First-principles data

formula & space group & case & theory & result \\
\hline
TaWSe3Te & P3m1 & - & HISS & DOS near E_F (about ±0.2 eV) 0.376 states/eV per atom \\
tetragonal scandium palladium silicide ScPd5Si & P4/mmm & - & PBEsol+SOC & DOS near E_F (about ±0.2 eV) 0.181 states/eV per atom \\
FeB-type titanium monosilicide & - & shear strain of +2.25% between the [100] and [010] directions & DFT (r2SCAN) & DOS near E_F (about ±0.2 eV) 0.277 states/eV per atom; energy difference ΔE with respect to the unstrained lattice 3.589 meV per atom; stress in shear 3.456 GPa \\
monoclinic intermetallic TaW2Nb & Pm & in the TaW2Mo lattice & optB86b-vdW & DOS near E_F (about ±0.2 eV) 0.650 states/eV per atom; average v_F 6.266 10⁵ m/s \\
Mg6AlIn & P4/mmm & - & hybrid DFT (HSE06) & DOS near E_F (about ±0.2 eV) 0.358 states/eV per atom \\
HfZr3Sn2N2 & P3m1 & - & r2SCAN+rVV10 & DOS near E_F (about ±0.2 eV) 0.408 states/eV per atom \\
rhombohedral scandium tantalum phosphide ScTaP2 & R-3m & in the ScZrP2 lattice & DFT (r2SCAN) & DOS near E_F (about ±0.2 eV) 0.391 states/eV per atom; average v_F 5.064 10⁵ m/s; intraband plasma frequency ω_p (isotropic average) 4.077 eV; Drude plasma frequency for light polarized in the basal plane 4.358 eV; intraband plasma frequency ω_p (E ∥ c) 3.446 eV; direction-averaged ρλ 16.91 10⁻¹⁶ Ω m² \\
orthorhombic yttrium rhodium carbide YRhC2 & Amm2 & -1% uniaxial strain parallel to [010] & hybrid DFT (HSE06) & DOS near E_F (about ±0.2 eV) 0.119 states/eV per atom; energy difference ΔE with respect to the unstrained lattice 0.854 meV per atom; uniaxial normal stress (compression negative) -2.196 GPa \\